Computed values

r2SCAN with HSE06 band edges run on Al17O21N3 (P1), nitrogen interstitial (remark: further charges may be stable) finished: zero phonon line (hole capture at charge -1) = 3.38 eV, relaxation energy (hole capture at charge -1) = 1.60 eV, mean phonon energy (hole capture at charge -1) = 79 meV, lower bound on the Huang Rhys factor (hole capture at charge -1) = 20.3, classical barrier to nonradiative capture (hole capture at charge -1) = 0.49 eV, emission peak if radiative (hole capture at charge -1) = 1.78 eV
r2SCAN+rVV10 with HSE06 band edges run on KNdS2 (R-3m), S vacancy (remark: further charges may be stable) finished: zero phonon line (hole capture at charge +1) = 1.89 eV, relaxation energy (hole capture at charge +1) = 0.71 eV, mean phonon energy (hole capture at charge +1) = 22 meV, lower bound on the Huang Rhys factor (hole capture at charge +1) = 32.6, classical barrier to nonradiative capture (hole capture at charge +1) = 0.49 eV, emission peak if radiative (hole capture at charge +1) = 1.18 eV